First-principles data

We ran HSE06 (partly with r2SCAN force constants) + T-matrix and Boltzmann transport on carbon-site beryllium in 3C-carborundum [F-43m, cubic] (q = +4, Be relaxed off-site to a vacancy–interstitial-like geometry, no electron–phonon scattering, defect density 1e20 cm⁻³) (remark: the same calculation in r2SCAN missed its lab check on dopants that give free carriers; the defect's scattering is probably a little low; from a small supercell, whose images affect the defect strongly) and found that its mean defect-induced phonon scattering rate at 2 THz is 0.31 ns⁻¹, its mean defect-induced phonon scattering rate at 3 THz is 2.0 ns⁻¹, its mean defect-induced phonon scattering rate at 4 THz is 10 ns⁻¹, its mean defect-induced phonon scattering rate at 6 THz is 280 ns⁻¹, its mean defect-induced phonon scattering rate at 8 THz is 150 ns⁻¹ and its mean defect-induced phonon scattering rate at 12 THz is 130 ns⁻¹.